RPBE-D3//r2SCAN+rVV10 predicts that HI adsorbed on hydroxylated α-Al2O3(0001), with 15.3 bridging OH per nm² (coverage 0.73 per nm², intact) (remark: not checked against measurements; at best metastable, as a reacted form is lower in r2SCAN+rVV10) has an adsorbate binding energy E<sub>b</sub> (more negative = stronger binding) of -0.45 eV.
RPA+rSE@PBEsol//r2SCAN+rVV10 predicts that PH3 adsorbed on α-cristobalite SiO2(101) with 4.9 single silanols per nm² (coverage 0.61 per nm², intact) (remark: not checked against measurements) has an adsorbate binding energy E<sub>b</sub> (more negative = stronger binding) of -0.30 eV.
r2SCAN+rVV10 gives benzene adsorbed on Si(100)-(2×1), with one H on each dimer atom (molecular adsorbate, areal density 0.85 nm⁻²) (remark: not checked against measurements) an adsorbate binding energy E<sub>b</sub> (more negative = stronger binding) of -0.27 eV.
RPBE//rev-vdW-DF2 gives the cyclo[CH<sub>2</sub>CH<sub>2</sub>CH<sub>2</sub>CHCH] surface species on molybdenum (111) (remark: the same calculation in rev-vdW-DF2 missed its lab check) an adsorption energy ΔE<sub>ads</sub> (exothermic negative) of -0.47 eV and a formation energy w.r.t. CH<sub>4</sub>(g) + H<sub>2</sub>(g) of 4.90 eV.
HSE06-D3//r2SCAN+rVV10 gives aniline adsorbed on hydroxylated monoclinic HfO2(001), with 7.6 bridging OH per nm² (molecular adsorbate, areal density 0.95 nm⁻²) (remark: not checked against measurements) an adsorbate binding energy E<sub>b</sub> (more negative = stronger binding) of -1.35 eV.
rev-vdW-DF2//r2SCAN+rVV10 gives CHF<sub>3</sub> on beta-Si<sub>3</sub>N<sub>4</sub> (0001) having 6.0 OH/nm² plus 6.0 NH/nm² (molecular adsorbate, areal density 0.67 nm⁻²) (remark: not checked against measurements; the surface is metastable, as it has a lower form) an adsorbate binding energy E<sub>b</sub> (more negative = stronger binding) of -0.25 eV.